First-principles data

DFT-HSE06 run on WCuAl in P3112, (0001) surface, 4.2 Å film (remark: doubtful: it includes the strain energy of another functional's geometry) finished: surface energy = 1.76 J/m²
SevenNet-l3i5 (machine-learned potential) run on TiAuIn2 in P4/mmm, Pb substituting for In, 1 in 16 finished: substitution energy = 0.51 eV
r2SCAN+rVV10 run on B1 Rb1 S3 in P2_1/c, #14, K dopant on a Rb site, 1 out of 8 finished: computed widest gap near the Fermi level = 2.662 eV, computed gap between filled and empty levels = 2.662 eV
DFT-HSE06 run on Ge1 Zr1 in Pnma, #62 finished: density of states within about 0.2 eV of the Fermi level = 0.181 states/eV per atom
PBEsol+DMFT run on Ir1 Mn1 Ni1 V1 in Pmmm, #47 finished: largest lasting moment of a d shell in the paramagnet = 2.257 μB, largest instantaneous moment of a d shell = 2.879 μB
DFT-PBEsol run on Br5 Cl1 Cs1 Li1 Te1 in P1, #1 finished: density = 3.525 g/cm³, mean distance to the nearest neighbour = 2.717 Å, lattice constant a = 6.841 Å, lattice constant b = 6.867 Å, lattice constant c = 8.032 Å, mean distance from Cl to its 2 nearest neighbours = 2.533 Å
DFT-PBEsol run on As1 Ba2 Na3 Sb2 Sr1 in Amm2, #38 finished: mean electron mass = 0.20 electron masses
DFT-PBEsol run on Ag1 Ni1 S2 in P6_3/mmc, #194 finished: volume = 16.9 Å³ per atom
r2SCAN+SOC run on Si2 Ta1 in P3_112, #151, Ir dopant on a Si site, 1 out of 18 finished: density of states within about 0.4 eV of the Fermi level = 0.334 states/eV per atom
HISS run on BaCaZn, (110) film, about 11 Å thick, with Eu for the outermost Ba finished: computed band gap = 0.00 eV
DFT (LDA) run on Be12 Fe1 in I4/mmm, #139, Pt dopant on a Fe site, 1 out of 4 finished: density of states within about 0.4 eV of the Fermi level = 0.179 states/eV per atom
SevenNet-0 (machine-learned potential) run on anti-bixbyite Mg3N2, Ge dopant on a Mg site, 1 out of 24 finished: substitution energy = 1.18 eV